DFT results

- Ag5Pb2O6 [No. 162], neutral antisite Pb on the Ag sublattice (Pb_{Ag}) (3-fold site), 26-atom cell: PBEsol DOS within ~0.4 eV of E_F 0.170 states/eV per atom
- C [R-3m], sheet, 3 layers: r²SCAN+rVV10 avg. NN distance r_NN 1.419 Å, thickness d from the bottommost to the topmost atom 6.960 Å, mean layer spacing 3.480 Å
- Sn3Ge2SiN8 [No. 44], Ga incorporated on the Ge sublattice (Ga_{Ge}), 1 in 4: r2SCAN lattice parameter a 6.045 Å, unit-cell edge length b 6.130 Å, cell parameter along the c axis 8.574 Å, avg. dopant–NN distance (6 neighbors) 2.112 Å, volume change per atom 0.389 %
- MoCrAl [No. 107], (110) face, 6.6 Å film: PBE (remark: doubtful) surface energy γ 2.15 J/m²
- ScTiH4 [No. 166]: PBEsol DOS within ~0.4 eV of E_F 0.323 states/eV per atom
- lead chloride iodide, free-standing 2D crystal: PBEsol (remark: doubtful) electron affinity 3.95 eV
- In2Hf2O7 [No. 12], (010) face, 9.0 Å film: HSE06@PBE computed bandgap 4.40 eV
- Ta2V [No. 139]: vdW-DF-cx DOS within ~0.2 eV of E_F 1.472 states/eV per atom, Fermi velocity averaged over the Fermi surface 4.115 10⁵ m/s
- ordered Hf0.5Zr0.5C [No. 123], (110) face, 6.9 Å film: LDA surface energy γ 2.07 J/m²
- MoMn [Cmmm]: PBEsol enthalpy of formation 0.12 eV atom⁻¹
- Pd2Ga [Pnma], (001) surface, 7.8 Å film: PBEsol vacuum work function 4.60 eV
- indium fluoride [No. 167], (11-20) face, 13.5 Å film: r²SCAN+D4 ionisation energy 10.05 eV
- NbWS2Se2 [No. 187], Sb incorporated on the S sublattice (Sb_{S}), 25% Sb: PBE+D3(BJ) DOS within ~0.4 eV of E_F 0.375 states/eV per atom
- CaCo2P2 [I4/mmm], neutral P-on-Co antisite, 25-atom cell: LDA (remark: doubtful) net spin magnetic moment per cell 4.017 μB
- SbPO4 [P21/m]: MACE-MPA-0 (machine-learned potential) (remark: doubtful) enthalpy of formation -2.03 eV atom⁻¹
- RbKSe3 [Cm]: PBE+D3(BJ) computed bandgap 0.68 eV
- Ti2AlC MAX phase [No. 194], neutral Al vacancy (V_{Al}), 32-atom cell: r2SCAN DOS within ~0.4 eV of E_F 0.461 states/eV per atom
- MgCd2PAs [No. 156], neutral Cd vacancy (V_{Cd}) (next to 3 As, 3 Cd and 1 P), 30-atom cell: PBEsol mean outward relaxation of the nearest neighbours around the defect -0.164 Å, maximum change in position of a host atom 0.263 Å
- ordered TiGe0.5Si1.5 [No. 5], (100) face, 6.3 Å film: MACE-MPA-0 (machine-learned potential) surface energy γ 1.67 J/m²
- TiVO4 [No. 31], (100) face, 8.7 Å film: r2SCAN DOS within ~0.2 eV of E_F 0.164 states/eV per atom, degree of spin polarisation around E_F 99.98 %, maximum spin magnetic moment on a single atom 0.915 μB
- In2GaTe3 [Immm], (100) surface, 4.3 Å film: PBE DOS within ~0.2 eV of E_F 0.575 states/eV per atom
- BeF2 [P6222]: PBE+D3(BJ) (remark: doubtful: it includes the strain energy of another functional's geometry) enthalpy of formation -3.15 eV atom⁻¹ [measured: BeF2 (phase not stated): formation enthalpy = -1027 kJ/mol (298 K)]
- Nb2CN [No. 123]: r2SCAN volume per atom 11.0 Å3/atom
- Cu2BiSb [No. 187], Cd incorporated on the Bi sublattice (Cd_{Bi}), under -2% of biaxial strain in the (0001) plane, 12.5% Cd: WC DOS within ~0.4 eV of E_F 0.393 states/eV per atom